DFT results

rhombohedral Ag3AsO3 (R3c, No. 161) | PBEsol | calculated band gap 1.9 eV
ordered In0.5Ga0.5Se, 2D slab | PET-OMat-S (machine-learned potential) (remark: without LO-TO splitting) | top zone-centre optical mode 253 cm-1
Pt2NBr (P-4m2) | optB88-vdW | elastic tensor component C44 17.63 GPa | VRH Poisson's ratio 0.390
orthorhombic Ni2SiAs (Pmn2_1, No. 31) | MACE-MPA-0 (machine-learned potential) | bulk modulus B0 150 GPa
hexagonal CuCd4As3 (P-6m2, No. 187) | MACE-MPA-0 (machine-learned potential) (remark: doubtful: it relaxed to a cell whose proportions differ from the given one's by over 8%; without LO-TO splitting) | top zone-centre optical mode 153 cm-1
MgZn5O6 (Cm), +2.4% uniaxial strain along [100], other dimensions held | rigid-ion Morse (force field) | elastic strain energy 4.207 meV atom⁻¹ | uniaxial stress (+ tensile, − compressive) 4.761 GPa
cubic NaTlCl3 (Fm-3m, No. 225) | PBEsol | enthalpy of formation -1.0 eV atom⁻¹
FeSb2 (I4/mcm) | PBEsol (remark: not the ground state) | D_calc 8.727 g/cc | mean nearest-neighbour (NN) spacing 2.767 Å | lattice parameter along the a axis 6.393 Å | c 5.575 Å | smallest separation between any iron atom and another atom 2.767 Å; vs observed: FeSb2 (loellingite, Pnnm): density = 8.16 g/cm³ (298 K)